Computed values

| Crystal | Symmetry | Method | Remark | Orientationally averaged effective hole mass (harmonic average) [m0] |
|---|---|---|---|---|
| Al4PSb3 | No. 160 | PBEsol | doubtful: the gap is so narrow that the bands may be inverted | 0.196 |